a single Na adatom on bare anatase TiO2(101); rev-vdW-DF2 (remark: the same calculation in r2SCAN+rVV10 missed its lab check on barriers); ΔE_hop, easy direction 0.525 eV; Ea for hopping along the second-fastest diffusion direction 0.928 eV
Na_1 on clean RuAl(110); RPBE (remark: the same calculation in r2SCAN+rVV10 missed its lab check on barriers); ΔE_hop, easy direction 0.075 eV; Ea for hopping along the second-fastest diffusion direction 0.125 eV
individual N atom on the (110) surface of Al; RPBE (remark: the same calculation in r2SCAN+rVV10 missed its lab check on barriers); ΔE_hop, easy direction 0.634 eV
Cr_1 on clean TaC(100); rev-vdW-DF2 (remark: the same calculation in r2SCAN+rVV10 missed its lab check on barriers); ΔE_hop, easy direction 0.320 eV
a single Ru adatom on two layers of pseudomorphic Mo on Ru(0001); PBEsol (remark: not checked against measurements; the search for paths was incomplete; a lower route may have been missed; the adatom is partly embedded, or the surface buckles under it; the added element's arrangement is assumed); ΔE_hop, easy direction 0.362 eV; Ea for hopping along the second-fastest diffusion direction 0.364 eV
a single Co adatom on Ta(110) with Ge in a quarter of its top layer; PBEsol (remark: not checked against measurements; the adatom is metastable, as it's lower once it enters or rearranges the surface; it may sink or react before it hops; probably depends on the cell's size; the clean slab's structure differs between functionals; the added element's arrangement is assumed); ΔE_hop, easy direction 1.000 eV
individual P atom on the (100) surface of Pd; r2SCAN+rVV10 (remark: this method missed its lab check on barriers; the slab's magnetism may be an artefact); ΔE_hop, easy direction 1.034 eV
isolated Ti_ad on Ag(111) (biaxial tension, ε = 3%); RPBE (remark: not checked against measurements); ΔE_hop, easy direction 0.013 eV
isolated Ir_ad on Pt(111) (biaxial tension, ε = 1.5%); RPBE (remark: not checked against measurements; functionals disagree on its spin); ΔE_hop, easy direction 0.493 eV
individual Mg atom on the (100) surface of Au; RPBE (remark: the same calculation in r2SCAN+rVV10 missed its lab check on barriers); ΔE_hop, easy direction 0.636 eV; activation energy for adatom exchange with a surface atom 0.115 eV
adsorbed Au monomer on fully Cl-capped Si(111) (one Cl per topmost Si); rev-vdW-DF2 (remark: the same calculation in r2SCAN+rVV10 missed its lab check on barriers; the adatom is metastable, as it's lower once it enters or rearranges the surface); ΔE_hop, easy direction 0.238 eV
individual Re atom on the (0001) surface of Zn; PBEsol (remark: the same calculation in r2SCAN+rVV10 missed its lab check on barriers; functionals disagree on its spin); ΔE_hop, easy direction 1.161 eV
single W adatom on Cu(100) with Ti in a quarter of its top layer; PBEsol (remark: not checked against measurements; the adatom is metastable, as it's lower once it enters or rearranges the surface; it may sink or react before it hops; the added element's arrangement is assumed); ΔE_hop, easy direction 0.503 eV
single Os atom on pristine α-Al₂O₃(0001); r2SCAN+rVV10 (remark: this method missed its lab check on barriers; the search for paths was incomplete); ΔE_hop, easy direction 0.440 eV
a single Mn adatom on monolayer h-BN under 1.5% of biaxial tension; PBEsol (remark: the same calculation in r2SCAN+rVV10 missed its lab check on barriers; a barrier under about 0.01 eV isn't resolved; a closer site of lower spin may have been missed); ΔE_hop, easy direction 0.005 eV